DFT results

PBE0-1/3 gives MgGeAs2 (I-42d) (-1.2% biaxial strain in the (100) plane) a calculated electronic band gap of 2.7 eV.
HSE06 hybrid DFT predicts that GdAg2In (P4/mmm) (P4/mmm order with 67% unlike pairs) has a calculated electronic band gap of 0.0 eV.
HSE06@PBE gives KAsF4 (Pmn21) a calculated electronic band gap of 6.4 eV.
HSE06 hybrid DFT predicts that Ba5SnS6 (C2/m) (+3% biaxial strain in the (100) plane) has a calculated electronic band gap of 2.7 eV.